DFT results

Al3Nb (I4/mmm), D0₂₂ structure, equibiaxial tensile loading of the (001) plane, plane normal stress-free by r²SCAN → strain energy (at 0.8% biaxial strain) 2.2 meV/atom, strain energy (at 2% biaxial strain) 13.0 meV/atom, strain energy (at 4% biaxial strain) 49.1 meV/atom, strain energy (at 6% biaxial strain) 104.3 meV/atom, strain energy (at 8% biaxial strain) 175.1 meV/atom, strain energy (at 10% biaxial strain) 258.1 meV/atom
ZrSi2 (Cmcm), C49 structure, axes c < a < b, in shear on (010) along [100], other stresses relaxed by r²SCAN → strain energy (at 1.4% shear strain) 1.2 meV/atom, strain energy (at 3.5% shear strain) 7.4 meV/atom, strain energy (at 7% shear strain) 29.0 meV/atom, strain energy (at 10.5% shear strain) 63.4 meV/atom, strain energy (at 14% shear strain) 108.5 meV/atom, strain energy (at 17.5% shear strain) 162.0 meV/atom
Pd (Fm-3m), under uniaxial tension along [111], all other stress components relaxed by r²SCAN (remark: a lower, probably false magnetic state was set aside) → strain energy (at 1% tensile strain) 0.8 meV/atom, strain energy (at 2.5% tensile strain) 4.6 meV/atom, strain energy (at 5% tensile strain) 18.1 meV/atom, strain energy (at 7.5% tensile strain) 39.8 meV/atom
InSb (F-43m), under (111)[1-10] shear, all other stress components relaxed by r²SCAN → strain energy (at 1.4% shear strain) 0.4 meV/atom, strain energy (at 3.5% shear strain) 2.4 meV/atom, strain energy (at 7% shear strain) 9.6 meV/atom, strain energy (at 10.5% shear strain) 21.4 meV/atom, strain energy (at 14% shear strain) 37.2 meV/atom, strain energy (at 17.5% shear strain) 56.8 meV/atom
TiN (Fm-3m), ordered alloy with Co on 1 of 8 Ti sites, neutral Ti7CoN8 cell of symmetry Fm-3m, in tension along [100], other stresses relaxed by r²SCAN → strain energy (at 15% tensile strain) 189.7 meV/atom, strain energy (at 17.5% tensile strain) 235.0 meV/atom, strain energy (at 20% tensile strain) 279.2 meV/atom
Ge (P63/mmc), hexagonal-diamond structure, in tension along [10-10], other stresses relaxed by r²SCAN → strain energy (at 15% tensile strain) 171.8 meV/atom, strain energy (at 17.5% tensile strain) 219.8 meV/atom, strain energy (at 20% tensile strain) 268.8 meV/atom, strain energy (at 22.5% tensile strain) 317.7 meV/atom, strain energy (at 25% tensile strain) 364.8 meV/atom
AlRh (Pm-3m), under uniaxial tension along [100], all other stress components relaxed by r²SCAN → strain energy (at 1% tensile strain) 1.2 meV/atom, strain energy (at 2.5% tensile strain) 6.1 meV/atom, strain energy (at 5% tensile strain) 18.5 meV/atom, strain energy (at 7.5% tensile strain) 35.1 meV/atom, strain energy (at 10% tensile strain) 57.3 meV/atom, strain energy (at 12.5% tensile strain) 84.1 meV/atom
ZnTe (F-43m), under (111)[11-2] shear, all other stress components relaxed by r²SCAN → strain energy (at 42% shear strain) 188.7 meV/atom, strain energy (at 45.5% shear strain) 212.6 meV/atom, strain energy (at 49% shear strain) 237.3 meV/atom, strain energy (at 52.5% shear strain) 262.6 meV/atom, strain energy (at 56% shear strain) 287.7 meV/atom, strain energy (at 57.8% shear strain) 299.3 meV/atom
WC (P-6m2), WC-type structure, in compression along [0001], other stresses relaxed by r²SCAN → strain energy (at 0.8% compressive strain) 2.0 meV/atom, strain energy (at 2% compressive strain) 12.6 meV/atom, strain energy (at 4% compressive strain) 52.5 meV/atom, strain energy (at 6% compressive strain) 123.0 meV/atom, strain energy (at 8% compressive strain) 227.6 meV/atom, strain energy (at 10% compressive strain) 369.9 meV/atom
Al3Ir (P63/mmc), Na3As prototype, fully relaxed shear in the (0001)[-12-10] slip system by r²SCAN → strain energy (at 1.4% shear strain) 0.6 meV/atom, strain energy (at 3.5% shear strain) 3.4 meV/atom, strain energy (at 7% shear strain) 13.7 meV/atom, strain energy (at 10.5% shear strain) 30.3 meV/atom, strain energy (at 14% shear strain) 53.2 meV/atom, strain energy (at 17.5% shear strain) 81.6 meV/atom
SiC (P63mc), 6H phase, stretched in the [2-1-10] direction, transverse and shear stresses relaxed by r²SCAN → strain energy (at 1% tensile strain) 1.6 meV/atom, strain energy (at 2.5% tensile strain) 9.5 meV/atom, strain energy (at 5% tensile strain) 36.4 meV/atom, strain energy (at 7.5% tensile strain) 77.8 meV/atom, strain energy (at 10% tensile strain) 131.6 meV/atom, strain energy (at 12.5% tensile strain) 195.3 meV/atom
RuO2 (P42/mnm), rutile-type structure, shear on (110) along [001], other stresses relaxed by r²SCAN (remark: run without spin, though a magnetic state lies lower at the highest stress; past the first instability in r2SCAN) → strain energy (at 28% shear strain) 301.2 meV/atom, strain energy (at 28.9% shear strain) 320.4 meV/atom
InP (F-43m), ordered alloy formed by replacing 1 out of every 8 In atoms with Sn, neutral In7SnP8 supercell, space group F-43m, (111)[11-2] shear, all other stress components relaxed by r²SCAN → strain energy (at 1.4% shear strain) 0.3 meV/atom, strain energy (at 3.5% shear strain) 1.8 meV/atom, strain energy (at 7% shear strain) 6.4 meV/atom, strain energy (at 10.5% shear strain) 13.3 meV/atom, strain energy (at 14% shear strain) 22.3 meV/atom, strain energy (at 17.5% shear strain) 33.7 meV/atom
CdTe (F-43m), in biaxial tension in (100), equal strains in the plane, free along its normal by r²SCAN (remark: past the first instability in r2SCAN) → strain energy (at 20% biaxial strain) 240.5 meV/atom, strain energy (at 22% biaxial strain) 289.5 meV/atom, strain energy (at 24% biaxial strain) 342.6 meV/atom, strain energy (at 25% biaxial strain) 369.9 meV/atom, strain energy (at 26% biaxial strain) 397.0 meV/atom
Ru (Fm-3m), under (110)[1-10] shear, all other stress components relaxed by r²SCAN → strain energy (at 1.4% shear strain) 1.1 meV/atom, strain energy (at 3.5% shear strain) 6.5 meV/atom, strain energy (at 7% shear strain) 26.6 meV/atom, strain energy (at 10.5% shear strain) 61.9 meV/atom
Co (P63/mmc), in tension along [10-10], other stresses relaxed by PBEsol (remark: past the first instability in PBEsol) → strain energy (at 27.5% tensile strain) 392.7 meV/atom, strain energy (at 30% tensile strain) 435.8 meV/atom
CdSe (P63mc), wurtzite structure, in shear on (10-10) along [-12-10], other stresses relaxed by r²SCAN → strain energy (at 21% shear strain) 47.6 meV/atom, strain energy (at 24.5% shear strain) 61.2 meV/atom, strain energy (at 28% shear strain) 75.3 meV/atom, strain energy (at 31.5% shear strain) 89.3 meV/atom, strain energy (at 35% shear strain) 102.5 meV/atom
CdS (P63mc), wurtzite-type, stretched along [2-1-10] with transverse and shear stresses relaxed to zero by r²SCAN → strain energy (at 20% tensile strain) 107.0 meV/atom, strain energy (at 20.6% tensile strain) 111.6 meV/atom, strain energy (at 21.2% tensile strain) 116.1 meV/atom
Sb2Te3 (R-3m), tetradymite structure, in tension along [10-10], other stresses relaxed by r²SCAN+rVV10 → strain energy (at 1% tensile strain) 0.6 meV/atom, strain energy (at 2.5% tensile strain) 3.6 meV/atom, strain energy (at 5% tensile strain) 13.7 meV/atom
Mo (Im-3m), ordered alloy formed by replacing 1 out of every 16 Mo atoms with In, Mo15In cell in Pm-3m, no net charge, uniaxial-stress tension in [100], other stress components zero by r²SCAN → strain energy (at 1% tensile strain) 1.6 meV/atom, strain energy (at 2.5% tensile strain) 9.7 meV/atom, strain energy (at 5% tensile strain) 36.5 meV/atom, strain energy (at 7.5% tensile strain) 76.7 meV/atom, strain energy (at 10% tensile strain) 126.5 meV/atom, strain energy (at 11.2% tensile strain) 153.5 meV/atom
SiO2 (P41212), α-cristobalite structure, in shear on (011) along [100], other stresses relaxed by r²SCAN → strain energy (at 21% shear strain) 67.9 meV/atom, strain energy (at 24.5% shear strain) 92.0 meV/atom, strain energy (at 28% shear strain) 119.6 meV/atom, strain energy (at 31.5% shear strain) 150.8 meV/atom, strain energy (at 35% shear strain) 186.1 meV/atom, strain energy (at 38.5% shear strain) 225.9 meV/atom
RuSi (Pm-3m), in compression along [110], other stresses relaxed by r²SCAN (remark: run without spin, though a magnetic state lies lower at the highest stress) → strain energy (at 0.8% compressive strain) 0.6 meV/atom, strain energy (at 2% compressive strain) 4.1 meV/atom, strain energy (at 4% compressive strain) 18.5 meV/atom, strain energy (at 6% compressive strain) 45.5 meV/atom, strain energy (at 8% compressive strain) 86.8 meV/atom
Nb (Im-3m), under (112)[11-1] shear, all other stress components relaxed by r²SCAN → strain energy (at 1.4% shear strain) 0.3 meV/atom, strain energy (at 3.5% shear strain) 2.0 meV/atom
ZnO (P63mc), wurtzite, equibiaxial tensile strain in the (11-20) plane, out-of-plane stress relaxed by r²SCAN → strain energy (at 0.8% biaxial strain) 1.0 meV/atom, strain energy (at 2% biaxial strain) 6.0 meV/atom, strain energy (at 4% biaxial strain) 24.5 meV/atom, strain energy (at 6% biaxial strain) 56.2 meV/atom, strain energy (at 8% biaxial strain) 101.2 meV/atom, strain energy (at 10% biaxial strain) 158.3 meV/atom